First-principles data

formula	space group	functional	remark	bulk modulus K [GPa]
Ir8Co	I4/mmm	r2SCAN	-	366
TiAuAl	F-43m	PET-OMat-S+D3(BJ) (machine-learned potential)	-	123
SrMgZnGa2	I-4m2	HSE06	-	47
AlSiTe	C2/m	rev-vdW-DF2	-	33
ordered Sr0.5Ca0.5Co2GaB	C2	MACE-MPA-0 (machine-learned potential)	-	101
HfV2Mo3Si3	Amm2	MACE-MPA-0 (machine-learned potential)	-	208
SrNi3	R-3m	SevenNet-l3i5 (machine-learned potential)	-	90
ZrAgAl	I4mm	PET-OMAD-S (machine-learned potential)	-	107
In2AlGa3As4Sb2	P1	PBEsol	doubtful: it relaxed to a cell whose proportions differ from the given one's by over 8%	58
YScGa	Pnma	PBEsol	-	67
Ce4Te3SeF4	I4mm	SevenNet-0 (machine-learned potential)	-	56
ordered Li2SiSe1.5S1.5	P1	PET-OMAD-S (machine-learned potential)	-	34
Ni5Si	P-62m	PBEsol	-	240
weberite-type Y3TaO7	C222_1	PBEsol	-	146
Rh3Cu4	I4/mmm	PBEsol	-	211
H2HgNBr	Pmma	MACE-MPA-0+D3(BJ) (machine-learned potential)	-	29
Y2Sc4AlIn3N10	C2	SevenNet-0 (machine-learned potential)	-	172
RhNi3Al4	P4/mmm	PET-OMat-S (machine-learned potential)	-	165
SrTaNO2	I4cm	PBEsol	-	155
Rb2BaCd2SeS3	Cm	PET-MAD-S 1.6 (machine-learned potential)	-	18
Cu2MnSiS4	I-42m	r2SCAN	-	83
La6PdPt3Ge4	C2	PET-MAD-S 1.6 (machine-learned potential)	-	59
Ta3V3RhNi	R3	r2SCAN	-	222
InGaBSb3	Imm2	PBEsol	-	59
WTi2SiC4	P3m1	PBEsol	-	200
Cu4MnNiGe2S8	Amm2	MACE-MPA-0 (machine-learned potential)	-	73
Cu3AuIn8	P422	PBEsol	-	78
TiCoAl	Cmcm	EAM (force field)	doubtful: it relaxed to a cell whose proportions differ from the given one's by over 8%	124
Rb8Na4BiAs3	Imm2	r2SCAN	-	14
Ba2Sr3Ca	Amm2	r2SCAN	-	10
Be3ZnTe4	P-43m	PET-MAD-S 1.6 (machine-learned potential)	-	53
TaMo7	R-3m	PET-OMat-S (machine-learned potential)	-	242